Calculated properties

Q: What does r2SCAN+U give for Ba3Sr5MnTi7O24 [Cm]?
A: The energy offset ΔE to the next same-spin valence band is 0.01 eV.